First-principles data

## GaAl4P5 (Imm2), (100) surface, 7.8 Å film
PBEsol+D3(BJ) results
ionization energy: 5.69 eV

## Pt2Se3Te, sheet
PBE results
remark: doubtful
electron affinity: 4.79 eV

## hexagonal close-packed Ir, (101̄0) surface plane, t_film = 9.5 Å
r²SCAN+rVV10 results
density of states within about 0.2 eV of the Fermi level: 1.142 states/eV per atom

## wurtzite MgTe, (112̄0) surface plane, t_film = 16.0 Å
PW91 results
surface energy: 0.32 J/m2

## Hf₂SnGeO₈ (P2, No. 3)
r²SCAN+rVV10 results
mean electron mass: 0.47 m_e

## PtSnS₂Se₂ (Pm, No. 6)
PBE+D3(BJ) results
volume: 21.2 Å³/atom

## tetragonal Zr₂Cu, (110) surface plane, t_film = 6.8 Å
MS2 results
remark: doubtful: it includes the strain energy of another functional's geometry
surface energy: 1.94 J/m2

## 3C-SiC (F-43m), Sb substituting for Si, 1 in 27
PET-OMat-S (machine-learned potential) results
substitution energy: 3.30 eV

## In₄NSb₃ (Amm2, No. 38)
PBE results
density of states within about 0.4 eV of the Fermi level: 0.303 states/eV per atom

## ordered Mg₀.₅Zn₀.₅O (P3m1, No. 156), Sb substitutional on Mg (Sb_Mg), 25% Sb doping, -1% biaxial strain in the (0001) plane
PBE results
lattice constant a: 3.267 Å
lattice constant c: 5.540 Å
mean distance from the doped site to its 4 nearest neighbours: 2.260 Å
change in volume per atom: 5.310 %

## CeB₆ (Pm3̄m, No. 221), Nd substitutional on Ce (Nd_Ce), 1 in every 4 substituted
PBE results
density of states within about 0.4 eV of the Fermi level: 0.752 states/eV per atom
largest spin moment on one atom: 3.105 μB

## NiO (P4₂/mmc, No. 131), neutral O vacancy (V_O), 32-atom host supercell, O-rich regime
LDA results
remark: doubtful: it includes the strain energy of another functional's geometry
defect formation energy: 4.27 eV